First-principles data

| formula | space group | method | DD-r²SCANH E_g(min. direct) − E_g(fundamental) [eV] |
|---|---|---|---|
| KCuSe | P63/mmc | DD-r2SCANH with spin-orbit coupling | 0.00 |